Computed values

TiBr2I2 (Cmmm); rev-vdW-DF2 (remark: doubtful: the gap is so narrow that the bands may be inverted); electron band mass: 0.42 mₑ
Pd3Cu2AgIn2 (R3m), on the lattice of Pd3Au2AgIn2; DFT (r2SCAN); mean nearest-neighbour distance: 2.768 angstrom; average Cu-site bond length (first coordination sphere): 2.914 angstrom
BiY2FeO6 (R3); hybrid DFT (HSE06) (remark: not the ground state); c44: 55.83 GPa; maximum spin magnetic moment on a single atom: 4.134 μB; Hill-averaged Poisson ratio: 0.334; longitudinal wave speed cL in a polycrystal: 5.711 km s⁻¹; isotropic aggregate VS: 2.849 km s⁻¹; Debye temperature from elastic constants: 396.2 K
VRuFeIn (F-43m); hybrid DFT (HSE06); G_Hill: 112.9 GPa; VRH Young's modulus: 289.1 GPa; c11: 356.1 GPa; c12: 151.4 GPa; c44: 120.5 GPa; Hill-averaged Poisson ratio: 0.281